DFT results

- second transition state in the aqueous cleavage of the Zn-O bond of Zn(OH)(H2O)2-OGa(OH)2(H2O) (a cluster model of an oxide of In, Ga, Zn or Sn, such as IGZO or ITO) by HF with H3O⁺, 3 further explicit waters, etchant at 1 mol/L, its parts already together, a path on which the metal first binds the new group; at this point: Zn-O breaks: ωB97M-V/SMD//B3LYP-D4 intrinsic atomic orbital (IAO) charge on the Zn center 1.58 e, IAO-derived partial atomic charge on the O being displaced -0.91 e